optB88-vdW//rev-vdW-DF2 gives scission of surface-bound CH3N(CH2)CHO into surface-bound CH3NCHO and CH2 on Cu(111) (remark: the same calculation in rev-vdW-DF2 missed its lab check) an activation barrier from the adsorbed reactant of 1.27 eV.
PBEsol on HSE06 geometries predicts that a zinc–oxygen divacancy in monoclinic InGaZnO4 (indium gallium zinc oxide) [P2/m] (Ga and Zn ordered in rows, charge +1, spin 1/2, on the O site with 2 Ga and 2 Zn at a mean 1.99 Å, about C1 symmetry, nucleus: In with 6 O at 2.12 to 2.23 Å, 2.22 Å from the atom with the most spin) (remark: the isotropic part lacks core polarization) has an isotropic ¹¹⁵In hyperfine coupling a of -142 MHz and an axial ¹¹⁵In hyperfine coupling b (A∥ = a + 2b) of 1.97 MHz.
r2SCAN+rVV10//rev-vdW-DF2 gives an adlayer of NH on N/Ti-terminated TiN(100) (1.07 nm² cell) (remark: not checked against measurements; the surface itself rearranges) a mean formation energy per adsorbate (8.4 per nm², against NH3(g) and H2(g)) of 0.85 eV and a mean formation energy per adsorbate (9.3 per nm², against NH3(g) and H2(g)) of 0.89 eV.
HSE06-D3(BJ)//r2SCAN+rVV10 predicts that HfCl4 adsorbed on a full inhibitor layer of 2,2,6,6-tetramethyl-3,5-heptanedione (enol) (bound by Hthd + OH* → C11H19O2* + H2O; 1.7 per nm²) on amorphous HfO2 with 6.7×10¹⁴ OH/cm² (in-plane cell area 1.19 nm²) (remark: not checked against measurements; one patch of a glass that a learned potential made) has a molecular adsorption energy (negative if bound) of -0.60 eV.
r2SCAN meta-GGA gives S incorporated on the O sublattice in cubic strontium titanium oxide a Bader charge of the S atom (defect charge +4) of 1.16 e and a Bader charge of the S atom (defect charge 0) of -1.19 e.
HSE06 on r2SCAN geometries gives an O atom (bonded to 2 Ga at 1.81 to 1.82 Å) in amorphous oxide with a metal composition of In:Ga:Zn = 1:3:2 (sample 5, generated by quenching, no defect introduced) (remark: such values missed their lab check; a learned potential made the glass; the sign means little, as η is near 1) a quadrupole coupling C_Q of ¹⁷O of -5.37 MHz.
optB88-vdW//rev-vdW-DF2 gives CH3C(C)CHC(CH2)CH2 adsorbed on Ru(10-15) (remark: the same calculation in rev-vdW-DF2 missed its lab check) a formation energy (against CH4(g) and H2(g)) of 4.65 eV.
scalar-relativistic r2SCAN predicts that an isolated pair of neutral Cr and Xe atoms (lowest electronic state found) has a highest occupied orbital energy (1.3 Å apart) of -3.73 eV, a highest occupied orbital energy (1.4 Å apart) of -3.97 eV, a highest occupied orbital energy (1.5 Å apart) of -3.79 eV, a highest occupied orbital energy (1.6 Å apart) of -3.56 eV, a highest occupied orbital energy (1.8 Å apart) of -3.27 eV and a highest occupied orbital energy (2 Å apart) of -3.00 eV.
PBEsol on rescaled r2SCAN geometries gives a free-standing 0.77 nm thick (100) film of Ir [Fm-3m] (4 atomic layers, with 6.7 F atoms/nm² adsorbed in an ordered layer on the top face, 300 K, current along [001]) (remark: not checked against measurements) a ballistic conductance per width of 15.6 G₀/nm, a ballistic conductance per cross-sectional area of 1.58 ×10¹⁵ S/m², a ratio to the bulk's ballistic conductance per area of 0.767, a ratio to the bulk's conductivity (at the same constant relaxation time) of 0.425 and a ratio to the clean film's ballistic conductance (along the same crystal direction) of 0.705.
r2SCAN + T-matrix and Boltzmann transport predicts that Mo incorporated on the Ga sublattice in GaN (gallium(III) nitride) (orientation-averaged, defect charge +1, spin moment 2 μB, concentration 1·10²⁰ cm⁻³, neglecting scattering by free electrons and holes) (remark: this method missed its lab check on dopants that give free carriers; the defect's scattering is probably a little low; leaves out scattering by the defect's spin or reorientation) has a lattice thermal conductivity at 300 K (with only the defect's force-constant change) of 163 W/(m K).
harmonic transition-state theory on optB88-vdW//rev-vdW-DF2 gives MoI4* → MoI3* + I* on the Si-terminated tetragonal MoSi2(112) surface (remark: the same calculation in rev-vdW-DF2 missed its lab check on barriers; it probably has a faster way to split; no saddle, as the path falls straight to the products; further bonds break past the saddle) a log10 of the forward rate constant in s⁻¹ (200 °C) of 12.1, a log10 of the forward rate constant in s⁻¹ (300 °C) of 12.1, a log10 of the forward rate constant in s⁻¹ (400 °C) of 12.1, a log10 of the backward rate constant in s⁻¹ (300 °C, per site at unit coverages) of -3.5 and a log10 of the reaction probability per collision from the gas (300 °C) of 0.0.
rev-vdW-DF2 gives MoO2Cl2 adsorbed on bare CoSi2(111), ending in a Si-Co-Si trilayer (coverage 0.91 per nm², intact) (remark: not checked against measurements; partly dissociated, with a bond stretched by over 18%) an adsorption energy (negative if bound) of -2.82 eV.
DFT (PBEsol) predicts that wurtzite Al0.75Sc0.25N:O with 6.25% anion-site substitution and 2.08% of cation sites vacant for charge compensation ((0001) layer biaxially strained by -2%, one quasi-random Al35Sc12N45O3 structure, one polar domain) (remark: not checked against measurements) has an elastic constant C11 of 316 GPa, an elastic constant C12 of 158 GPa, an elastic constant C13 of 123 GPa, an elastic constant C33 of 276 GPa and an elastic constant C44 of 81 GPa.
ωB97M-V/SMD//B3LYP-D4 predicts that the first transition state in the aqueous oxidation of the Ge-Si bond of Ge(SiH3)2(OH)-SiH3 (a cluster model of SiGe) by HO2⁻ (3 further explicit waters, etchant at 1 mol/L, multistep oxidation; at this point: Si-O forms) has a Ge-Si Wiberg bond order (bond to the leaving group) of 0.96, an intrinsic atomic orbital charge on the central Ge of 0.32 e and an intrinsic atomic orbital charge on the leaving Si of 0.43 e.
ωB97M-V//r2SCAN+rVV10 gives C2H4 on 4H-polytype SiC(0001) whose top Si atoms each carry one OH (molecular adsorbate, areal density 1.02 nm⁻²) (remark: not checked against measurements; an idealized termination) an adsorption energy (negative if bound) of -0.23 eV.
HSE06 hybrid DFT predicts that Cu incorporated on the Ge sublattice in tetragonal germanium oxide (charge -1, spin 1, about D2h symmetry, nucleus: Cu with 6 O at 1.94 to 1.96 Å, part of the defect and with the most spin) (remark: transition-metal guests' couplings missed their lab check; the orbital term is left out, and may be large) has an axial ⁶³Cu hyperfine coupling b (A∥ = a + 2b) of -14.9 MHz.
r2SCAN-D4/SMD//B3LYP-D4 with no outer waters predicts that [Cu(C3H4N2)(H2O)5]²⁺(aq) + C3H4N2(aq) ⇌ [Cu(C3H4N2)2(H2O)4]²⁺(aq) + H2O (ligand, in any protonation state: pyrazole) (remark: the same calculation in ωB97M-V/SMD missed its lab check; the method's mean absolute error on like measurements is 8.8 log units) has a log10 of the binding constant at 25 °C of 3.7.
r2SCAN + T-matrix and Boltzmann transport predicts that interstitial Fe in zinc-blende GeSi [F-43m] (ordered model, neutral, 2 unpaired electrons, 1e20 defects/cm³, 300 K, relaxation-time approximation) (remark: this method missed its lab check; leaves out scattering by the defect's spin or reorientation; the real, disordered material conducts heat much less well) has a phonon frequency (below which 50% of the heat is carried) of 1.7 THz and a phonon mean free path (below which 50% of the heat is carried) of 800 nm.
scalar-relativistic r2SCAN predicts that a pair of neutral Ta and Au atoms in vacuum (CM-frame energies, classical scattering off the repulsive wall of the lowest electronic state found) (remark: not checked against measurements) has a momentum-transfer cross section (at 100 eV) of 5.41 Å², a momentum-transfer cross section (at 300 eV) of 3.64 Å², a momentum-transfer cross section (at 1000 eV) of 2.20 Å² and a momentum-transfer cross section (at 3000 eV) of 1.30 Å².
r2SCAN meta-GGA predicts that oxygen vacancy near the GeO2/Ge(001) interface (2.1 Å into the amorphous GeO2 from interface 1, total charge 0, reaction: Ge-Ge + H2 → Ge-H + H-Ge) (remark: one path at one site in one model; may include a change elsewhere in the stack; not checked against measurements) has a forward barrier of 2.54 eV, a reverse barrier of 1.96 eV and a reaction energy (final less initial state) of 0.58 eV.
PBEsol on HSE06+D3(BJ) geometries gives an O dangling bond (backed by one Hf) with F in place of the O (charge 0; 1.3 Å into the amorphous HfO2 from the interface; nearest its centre are F at 0.0 Å, Hf at 1.9 Å and O at 2.8 Å) in a stack of amorphous HfO2 on monolayer WSe2 (remark: atoms' shifts narrowly missed their lab check; one small model of the interface) an initial-state O 1s binding-energy shift caused by the defect (one atom 3.2 Å from the defect's centre) of 0.05 eV, an initial-state O 1s binding-energy shift caused by the defect (one atom 3.4 Å from the defect's centre) of -0.01 eV, an initial-state Se 3d binding-energy shift caused by the defect (one atom 3.4 Å from the defect's centre) of -0.02 eV, an initial-state Se 3d binding-energy shift caused by the defect (one atom 3.6 Å from the defect's centre) of -0.02 eV, an initial-state O 1s binding-energy shift caused by the defect (one atom 3.6 Å from the defect's centre) of 0.02 eV and an initial-state Hf 4f binding-energy shift caused by the defect (one atom 3.6 Å from the defect's centre) of 0.00 eV.
r2SCAN on r2SCAN+rVV10 geometries gives a surface N atom (bonded to H and Si, and to Si of the adsorbate; donating an H bond to N; level with the adsorbate-free surface's top heavy atom) beside the adsorbed product of the step N-Si(SiCl3)Cl2* + NH3 → N-Si(SiCl3)Cl(NH2)* + HCl (earlier: Si2Cl6 binds at N-H and loses Cl as HCl; SiCl3 = trichlorosilyl) on β-Si3N4(0001) with 6.0 NH2 and 6.0 NH per nm² (coverage 0.67 per nm²) (remark: the product may have lower forms) a Bader charge of N (ground state) of -2.02 e and a Bader charge of N (with the core hole, counting its charge) of -1.60 e.
r2SCAN+SOC + Boltzmann transport with a constant relaxation time predicts that hexagonal Al3 C5 Hf3 [P63/mmc] (r²SCAN geometry) (remark: the same calculation in r2SCAN missed its lab check on Hall coefficients for a constant mean free path; so anisotropic that a polycrystal's value can lie far from the mean; numerically unsure, as it hardly conducts in one direction) has an ordinary weak-field Hall coefficient at 295 K (negative if electron-like) (field along a) of -6.54 ×10⁻¹⁰ m³/C, an ordinary weak-field Hall coefficient at 295 K (negative if electron-like) (field along c) of -5.16 ×10⁻¹⁰ m³/C and an ordinary weak-field Hall coefficient at 295 K (negative if electron-like) (averaged over directions) of -6.08 ×10⁻¹⁰ m³/C.
RPBE//rev-vdW-DF2 gives the dissociation of cyclo[CH(SiCl3)CHCHCHCH]* into cyclo[CH(SiCl2)CHCHCHCH]* and Cl* on Sc/Si-terminated ScSi(010) (c < a < b setting) (remark: not checked against measurements; the program warned about an electronic state) a reaction energy (each species adsorbed separately) of -2.48 eV.
scalar-relativistic LDA predicts that a pair of neutral Cl and Sc atoms in vacuum (ΔE = E_pair − ΣE_atom, lowest electronic state identified) (remark: not checked against measurements) has an interaction energy (0.45 Å apart) of 1067.2 eV, an interaction energy (0.5 Å apart) of 801.7 eV, an interaction energy (0.6 Å apart) of 482.6 eV, an interaction energy (0.7 Å apart) of 309.4 eV, an interaction energy (0.8 Å apart) of 194.3 eV and an interaction energy (0.9 Å apart) of 119.5 eV.
ωB97X-D3(BJ) predicts that gaseous TaCl3Br⁻ (triplet, anion of: bromotrichlorotantalum) (remark: a ground state's spin is unsure) has a Ta-Cl distance (center to ligand) of 2.370 Å, a Ta-Br distance of 2.520 Å, a smallest Br-Ta-Cl angle of 107 degrees, a largest Br-Ta-Cl angle of 111 degrees, a smallest Cl-Ta-Cl angle of 109 degrees and a largest Cl-Ta-Cl angle of 111 degrees.
harmonic transition-state theory on rev-vdW-DF2 predicts that the reaction iPr-amd* → CH3CH(CH3)NCCH3* + CH3CH(CH3)N* on Al-terminated θ-CuAl2(001) (iPr-amd: N,N'-diisopropylacetamidinate) (remark: this method missed its lab check on barriers) has a log10 of the forward rate constant in s⁻¹ (200 °C) of 9.0, a log10 of the forward rate constant in s⁻¹ (300 °C) of 9.6, a log10 of the forward rate constant in s⁻¹ (400 °C) of 10.0 and a log10 of the backward rate constant in s⁻¹ (300 °C, per site at unit coverages) of -0.4.
PBE0-D3(BJ)//ωB97X-D3(BJ) predicts that Cl⁻ formation from gaseous SnH3Cl by electron-induced ion-pair dissociation, leaving SnH3⁺ (remark: not checked against measurements) has a thermochemical threshold energy at 0 K of 8.03 eV.
PBEsol ΔSCF on r2SCAN geometries predicts that a Cu interstitial complexed with C incorporated on the Si sublattice in alpha-quartz silicon dioxide [P3221] (charge +1, atom: Cu with 4 O at 2.06 to 2.14 Å and 1 C at 2.66 Å, part of the defect) (remark: such values missed their lab check, which had only other elements) has a core-level Cu 2p binding-energy shift (relative to interstitial Cu at charge +1) of -0.50 eV.
PBEsol + non-self-consistent spin-orbit coupling on rescaled r2SCAN geometries gives a free-standing (0001) slab, 0.8 nm thick, of hexagonal MoP (molybdenum monophosphide) [P-6m2] (5 atomic planes, Mo termination on each side, ordered Cl adsorption on the top surface at 5.5 atoms nm⁻², [11-20] transport at 300 K) (remark: not checked against measurements; the adsorbed atoms are so close that they probably repel and overlap) a ballistic conductance per width of 7.22 G₀/nm, a ballistic conductance per cross-sectional area of 0.709 ×10¹⁵ S/m², a ratio to the bulk's ballistic conductance per area of 1.13 and a ratio to the bulk's conductivity (at the same constant relaxation time) of 0.475.
HSE06 hybrid DFT predicts that hexagonal As1 Pt1 Sr1 [P63/mmc] (r²SCAN geometry) has a product ρλ of resistivity and mean free path (constant mean free path, along a) of 11.0 ×10⁻¹⁶ Ω m², a product ρλ of resistivity and mean free path (constant mean free path, along c) of 86.3 ×10⁻¹⁶ Ω m² and a product ρλ of resistivity and mean free path (constant mean free path, from the conductivity's mean over directions) of 15.5 ×10⁻¹⁶ Ω m².
PBEsol + Boltzmann transport with a constant relaxation time predicts that tetragonal Ge3 La1 Os1 [I4mm] (r²SCAN geometry) (remark: the same calculation in r2SCAN missed its lab check on Hall coefficients for a constant mean free path) has an ordinary weak-field Hall coefficient at 295 K (negative if electron-like) (field along a) of 3.46 ×10⁻¹⁰ m³/C, an ordinary weak-field Hall coefficient at 295 K (negative if electron-like) (field along c) of 4.74 ×10⁻¹⁰ m³/C and an ordinary weak-field Hall coefficient at 295 K (negative if electron-like) (averaged over directions) of 3.89 ×10⁻¹⁰ m³/C.